Computed values

Calculations on W(Al) in aluminum nitride (charge +2, spin 1/2, about Cs symmetry, nucleus: Al with 4 N at 1.86 to 1.94 Å, 3.08 Å from the atom with the most spin) with r2SCAN on HSE06 geometries (remark: the isotropic part lacks core polarization) yield a ²⁷Al isotropic hyperfine coupling constant of 41.9 MHz and a b(²⁷Al) = (A_∥ − A_iso)/2 of 2.30 MHz.